Computed values

## In-Ga-Zn oxide (amorphous, 1:1:4 metal atomic ratio), O atom (bonded to 4 Zn; 2.69 Å from the defect) at interstitial H (charge -1; as H on metal; nearest metals Zn at 1.7 Å, Zn at 1.7 Å, In at 2.8 Å, Ga at 3.0 Å and Zn at 3.4 Å)
r2SCAN meta-GGA results
remark: such values missed their lab check; a learned potential made the glass; usually not the lowest form at this charge; the sign means little, as η is near 1
quadrupole coupling C_Q of ¹⁷O: 1.98 MHz
field-gradient asymmetry η: 0.97

## In-Ga-Zn oxide (amorphous, 5:1:6 metal atomic ratio), O atom (bonded to 2 In and 2 Zn at 2.01 to 2.22 Å), sample 2, generated by quenching, no defect introduced
r²SCAN with semicore states results
remark: such values missed their lab check; a learned potential made the glass
quadrupole coupling C_Q of ¹⁷O: -2.20 MHz

## InGaZnO4 (amorphous, quench rate = 270 K/ps), O atom (bonded to 2 In and 2 Zn; 3.61 Å from the defect) at an O vacancy (charge +2; the missing O was bonded to 1 In, 1 Ga and 1 Zn; nearest metals In at 2.6 Å, Zn at 2.7 Å, Zn at 2.8 Å, Ga at 2.9 Å and In at 3.1 Å)
HSE06 on r²SCAN geometries results
remark: such values missed their lab check; a learned potential made the glass; includes a lasting rearrangement of the glass
quadrupole coupling C_Q of ¹⁷O: 2.86 MHz

## amorphous In-Ga-Zn oxide (In:Ga:Zn = 1:3:2), O atom (bonded to 1 In, 1 Ga and 1 Zn; 3.93 Å from the defect) at interstitial H (charge +1; as a hydroxyl; nearest metals Ga at 2.4 Å, Zn at 2.5 Å, Zn at 2.8 Å, Zn at 2.9 Å and Zn at 2.9 Å)
LAK on r²SCAN geometries results
remark: such values missed their lab check; a learned potential made the glass
quadrupole coupling C_Q of ¹⁷O: 4.60 MHz

## amorphous In-Ga-Zn oxide (In:Ga:Zn = 10:1:1), O atom (bonded to 3 In and 1 Ga; 3.41 Å from the defect) at an O vacancy (charge 0; the missing O was bonded to 4 In; nearest metals In at 2.0 Å, In at 2.0 Å, In at 2.5 Å, In at 3.0 Å and Zn at 3.4 Å)
HSE06 on r²SCAN geometries results
remark: such values missed their lab check; a learned potential made the glass; it may ionize in a larger cell
quadrupole coupling C_Q of ¹⁷O: 2.00 MHz

## amorphous Ga2O3, O atom (bonded to 3 Ga at 1.95 to 2.06 Å), defect-free, quenched sample 3
LAK on r²SCAN geometries results
remark: such values missed their lab check; a learned potential made the glass
quadrupole coupling C_Q of ¹⁷O: 3.60 MHz

## In-Ga-Zn oxide (amorphous, 1:1:2 metal atomic ratio), O atom (bonded to 3 In; 3.28 Å from the defect) at an O vacancy holding two H (charge +2; as one H on metal and a hydroxyl; the missing O was bonded to 3 In and 1 Zn; nearest metals Zn at 1.9 Å, In at 2.0 Å, In at 2.3 Å, In at 2.9 Å and Zn at 3.7 Å)
HSE06 on r²SCAN geometries results
remark: such values missed their lab check; a learned potential made the glass
quadrupole coupling C_Q of ¹⁷O: 3.36 MHz

## In-Ga-Zn oxide (amorphous, 5:1:3 metal atomic ratio), O atom (bonded to 1 In and 3 Zn; 2.61 Å from the defect) at an O vacancy holding two H (charge 0; as two H on metals; the missing O was bonded to 3 In and 1 Zn; nearest metals In at 2.0 Å, In at 2.5 Å, Zn at 2.5 Å, In at 2.7 Å and In at 2.8 Å)
r2SCAN meta-GGA results
remark: such values missed their lab check; a learned potential made the glass; includes a lasting rearrangement of the glass
quadrupole coupling C_Q of ¹⁷O: -2.67 MHz
field-gradient asymmetry η: 0.63